First-principles data

At the DFT-PBE level, tetragonal BaSrTiSnO<sub>6</sub> (I-4) (remark: doubtful) shows a hole conductivity effective mass (directional harmonic mean) of 1.200 m_e.